First-principles data

When an O atom (bonded to 2 In, 1 Ga and 1 Zn; 3.13 Å from the defect) at an O vacancy holding one H (charge +1; as H on metal; the missing O was bonded to 2 In and 1 Zn; nearest metals In at 2.0 Å, In at 2.2 Å, Zn at 2.6 Å, Ga at 3.4 Å and Ga at 3.6 Å) in a-InGaZnO4 is calculated with r²SCAN (remark: not checked against measurements; a learned potential made the glass; includes a lasting rearrangement of the glass; without the cell's charged background, about 0.2 eV higher per unit of positive charge; with the core hole its sign may differ), the initial-state O 1s binding-energy shift (relative to its element's mean in the defect-free film) is -0.20 eV and the initial-state O 1s binding-energy shift (relative to the same atom without the defect) is -0.14 eV.

When an O atom (bonded to 4 In; 2.78 Å from the defect) at interstitial H (charge -1; as H on metal; nearest metals Ga at 1.7 Å, In at 1.8 Å, Zn at 2.7 Å, In at 3.2 Å and In at 3.3 Å) in a-In–Ga–Zn–O with cation ratio In:Ga:Zn = 3:1:1 is calculated with r²SCAN (remark: not checked against measurements; a learned potential made the glass; usually not the lowest form at this charge; without the cell's charged background, about 0.2 eV higher per unit of positive charge; with the core hole its sign may differ), the initial-state O 1s binding-energy shift (relative to its element's mean in the defect-free film) is 0.15 eV and the initial-state O 1s binding-energy shift (relative to the same atom without the defect) is -0.21 eV.

When an O atom (bonded to 3 In; 3.78 Å from the defect) at an O vacancy holding one H (charge -1; as H on metal; the missing O was bonded to 4 In; nearest metals In at 2.2 Å, In at 2.2 Å, In at 2.2 Å, In at 2.3 Å and In at 3.6 Å) in amorphous In-Ga-Zn oxide (In:Ga:Zn = 10:1:1) is calculated with r²SCAN (remark: not checked against measurements; a learned potential made the glass; it may ionize in a larger cell; metals trap two of the electrons, and in HSE06 such forms are almost never as stable as charge +1; without the cell's charged background, about 0.2 eV higher per unit of positive charge; with the core hole its sign may differ), the initial-state O 1s binding-energy shift (relative to its element's mean in the defect-free film) is -0.17 eV and the initial-state O 1s binding-energy shift (relative to the same atom without the defect) is -0.05 eV.

We ran r²SCAN on an O atom (bonded to 1 In and 2 Ga; 4.00 Å from the defect) at interstitial H (charge -1; as H on metal; nearest metals Ga at 1.7 Å, In at 2.3 Å, Ga at 2.5 Å, In at 2.8 Å and In at 3.1 Å) in amorphous In-Ga-O with In:Ga = 1:5 (remark: not checked against measurements; a learned potential made the glass; usually not the lowest form at this charge; without the cell's charged background, about 0.2 eV higher per unit of positive charge; with the core hole its sign may differ) and found that its initial-state O 1s binding-energy shift (relative to its element's mean in the defect-free film) is -1.02 eV and its initial-state O 1s binding-energy shift (relative to the same atom without the defect) is -0.13 eV.

When an O atom (bonded to 2 In, 1 Ga and 1 Zn; 3.49 Å from the defect) at an O vacancy holding two H (charge +2; as one H on metal and a hydroxyl; the missing O was bonded to 3 In and 1 Ga; nearest metals Ga at 1.8 Å, In at 2.3 Å, In at 2.5 Å, In at 2.5 Å and Ga at 3.6 Å) in a-In–Ga–Zn–O with cation ratio In:Ga:Zn = 2:1:2 is calculated with r²SCAN (remark: not checked against measurements; a learned potential made the glass; without the cell's charged background, about 0.2 eV higher per unit of positive charge; with the core hole its sign may differ), the initial-state O 1s binding-energy shift (relative to its element's mean in the defect-free film) is 0.24 eV and the initial-state O 1s binding-energy shift (relative to the same atom without the defect) is 0.11 eV.

When an O atom (bonded to 3 Ga; to 3 Ga and 1 Zn without the defect; 2.89 Å from the defect) at an O vacancy holding one H (charge +1; as H on metal; the missing O was bonded to 1 In and 2 Ga; nearest metals Zn at 2.0 Å, In at 2.3 Å, Ga at 2.7 Å, Ga at 3.1 Å and Ga at 3.4 Å) in amorphous In-Ga-Zn oxide (In:Ga:Zn = 1:4:1) is calculated with r²SCAN (remark: not checked against measurements; a learned potential made the glass; includes a lasting rearrangement of the glass; without the cell's charged background, about 0.2 eV higher per unit of positive charge; with the core hole its sign may differ), the initial-state O 1s binding-energy shift (relative to its element's mean in the defect-free film) is 0.71 eV and the initial-state O 1s binding-energy shift (relative to the same atom without the defect) is 0.14 eV.

When interstitial H (charge -1; with two electrons trapped on metals) in a-In–Ga–Zn–O with cation ratio In:Ga:Zn = 1:3:6 is calculated with r²SCAN (remark: not checked against measurements; a learned potential made the glass; without the cell's charged background, about 0.2 eV higher per unit of positive charge; with the core hole its sign may differ; some sites may ionize in a larger cell; some sites include a lasting rearrangement of the glass; most sites are probably less stable than at charge +1), the initial-state O 1s binding-energy shift (averaged over the O other than a hydroxyl's within 4 Å of the defect, relative to the same atoms without it, mean over 16 sites) is -0.09 eV, the initial-state O 1s binding-energy shift (averaged over the O other than a hydroxyl's within 4 Å of the defect, relative to the same atoms without it, lowest of 16 sites) is -0.33 eV and the initial-state O 1s binding-energy shift (averaged over the O other than a hydroxyl's within 4 Å of the defect, relative to the same atoms without it, highest of 16 sites) is 0.17 eV.

We ran r²SCAN on an O atom (bonded to 1 In and 2 Ga; 2.63 Å from the defect) at interstitial H (charge -1; as H on metal; nearest metals In at 1.8 Å, In at 1.9 Å, Ga at 2.7 Å, Ga at 3.2 Å and In at 3.4 Å) in amorphous In-Ga-Zn oxide (In:Ga:Zn = 2:2:1) (remark: not checked against measurements; a learned potential made the glass; usually not the lowest form at this charge; without the cell's charged background, about 0.2 eV higher per unit of positive charge; with the core hole its sign may differ) and found that its initial-state O 1s binding-energy shift (relative to its element's mean in the defect-free film) is -0.69 eV and its initial-state O 1s binding-energy shift (relative to the same atom without the defect) is -0.15 eV.

We ran r²SCAN on an O atom (bonded to 4 In; 3.23 Å from the defect) at an O vacancy holding one H (charge +1; as H on metal; the missing O was bonded to 3 In and 1 Ga; nearest metals In at 2.0 Å, In at 2.2 Å, In at 2.3 Å, Ga at 2.9 Å and In at 3.7 Å) in amorphous In-Ga-O with In:Ga = 3:1 (remark: not checked against measurements; a learned potential made the glass; without the cell's charged background, about 0.2 eV higher per unit of positive charge; with the core hole its sign may differ) and found that its initial-state O 1s binding-energy shift (relative to its element's mean in the defect-free film) is -0.17 eV and its initial-state O 1s binding-energy shift (relative to the same atom without the defect) is -0.15 eV.

When an O atom (bonded to 1 Ga and 3 Zn; 3.85 Å from the defect) at interstitial H (charge +1; as a hydroxyl; nearest metals Ga at 2.3 Å, Zn at 2.4 Å, Ga at 3.3 Å, Zn at 3.3 Å and Zn at 3.4 Å) in a-In–Ga–Zn–O with cation ratio In:Ga:Zn = 1:3:2 is calculated with r²SCAN (remark: not checked against measurements; a learned potential made the glass; without the cell's charged background, about 0.2 eV higher per unit of positive charge; with the core hole its sign may differ), the initial-state O 1s binding-energy shift (relative to its element's mean in the defect-free film) is 0.62 eV and the initial-state O 1s binding-energy shift (relative to the same atom without the defect) is 0.08 eV.

When an O atom (bonded to 1 In and 2 Zn; to 2 In and 2 Zn without the defect; 3.71 Å from the defect) at an O vacancy holding two H (charge +2; as one H on metal and a hydroxyl; the missing O was bonded to 2 In and 1 Zn; nearest metals In at 2.0 Å, In at 2.1 Å, Zn at 2.3 Å, In at 3.2 Å and Zn at 3.3 Å) in amorphous In-Ga-Zn oxide (In:Ga:Zn = 5:1:3) is calculated with r²SCAN (remark: not checked against measurements; a learned potential made the glass; without the cell's charged background, about 0.2 eV higher per unit of positive charge; with the core hole its sign may differ), the initial-state O 1s binding-energy shift (relative to its element's mean in the defect-free film) is 0.08 eV and the initial-state O 1s binding-energy shift (relative to the same atom without the defect) is -0.13 eV.

When an O atom (bonded to 1 Ga and 2 Zn; to 1 Ga and 3 Zn without the defect; 3.80 Å from the defect) at interstitial H (charge +1; as a hydroxyl; nearest metals Zn at 2.3 Å, Zn at 2.6 Å, Zn at 2.6 Å, In at 2.7 Å and In at 2.8 Å) in amorphous In-Ga-Zn oxide (In:Ga:Zn = 1:1:2) is calculated with r²SCAN (remark: not checked against measurements; a learned potential made the glass; without the cell's charged background, about 0.2 eV higher per unit of positive charge; with the core hole its sign may differ), the initial-state O 1s binding-energy shift (relative to its element's mean in the defect-free film) is -0.46 eV and the initial-state O 1s binding-energy shift (relative to the same atom without the defect) is -0.47 eV.

We ran r²SCAN on an O atom (bonded to 3 In and 1 Zn; 3.16 Å from the defect) at interstitial H (charge -1; as H on metal; nearest metals In at 2.0 Å, In at 2.0 Å, Zn at 2.8 Å, In at 2.9 Å and In at 3.8 Å) in amorphous In-Zn oxide (In:Zn = 1:1) (remark: not checked against measurements; a learned potential made the glass; usually not the lowest form at this charge; without the cell's charged background, about 0.2 eV higher per unit of positive charge; with the core hole its sign may differ) and found that its initial-state O 1s binding-energy shift (relative to its element's mean in the defect-free film) is -0.16 eV and its initial-state O 1s binding-energy shift (relative to the same atom without the defect) is 0.03 eV.

When an O atom (bonded to 3 Ga; 3.08 Å from the defect) at an O vacancy (charge +2; the missing O was bonded to 1 In and 2 Ga; nearest metals Ga at 1.8 Å, Ga at 2.2 Å, In at 2.7 Å, Ga at 3.5 Å and Ga at 3.5 Å) in amorphous In-Ga-O with In:Ga = 1:2 is calculated with r²SCAN (remark: not checked against measurements; a learned potential made the glass; includes a lasting rearrangement of the glass; without the cell's charged background, about 0.2 eV higher per unit of positive charge; with the core hole its sign may differ), the initial-state O 1s binding-energy shift (relative to its element's mean in the defect-free film) is -0.39 eV and the initial-state O 1s binding-energy shift (relative to the same atom without the defect) is -0.34 eV.

We ran r²SCAN on an O atom (bonded to 2 Ga and 2 Zn; to 2 Ga and 1 Zn without the defect; 3.34 Å from the defect) at interstitial H (charge +1; as a hydroxyl; nearest metals Zn at 2.4 Å, Ga at 2.6 Å, Ga at 2.6 Å, Zn at 2.8 Å and Zn at 2.8 Å) in amorphous Ga-Zn-O with Ga:Zn = 5:1 (remark: not checked against measurements; a learned potential made the glass; without the cell's charged background, about 0.2 eV higher per unit of positive charge; with the core hole its sign may differ) and found that its initial-state O 1s binding-energy shift (relative to its element's mean in the defect-free film) is 0.16 eV and its initial-state O 1s binding-energy shift (relative to the same atom without the defect) is 0.49 eV.

We ran r²SCAN on an O atom (bonded to 3 In and 1 Zn; 3.62 Å from the defect) at an O vacancy (charge +2; the missing O was bonded to 3 In and 1 Ga; nearest metals In at 2.0 Å, In at 2.4 Å, In at 2.7 Å, Ga at 2.9 Å and In at 3.2 Å) in a-In–Ga–Zn–O with cation ratio In:Ga:Zn = 4:2:3 (remark: not checked against measurements; a learned potential made the glass; without the cell's charged background, about 0.2 eV higher per unit of positive charge; with the core hole its sign may differ) and found that its initial-state O 1s binding-energy shift (relative to its element's mean in the defect-free film) is 0.26 eV and its initial-state O 1s binding-energy shift (relative to the same atom without the defect) is 0.06 eV.